{"formula": "Ta at the (11-22)[1-100] symmetric tilt grain boundary in hcp Ru", "case": "1.06 solute atoms per nm²", "xc": "PBEsol", "remark": "the same calculation in r2SCAN missed its lab check", "minimum segregation energy over all sites, relative to the most stable bulk Ru site (negative if bound) [eV]": -0.37}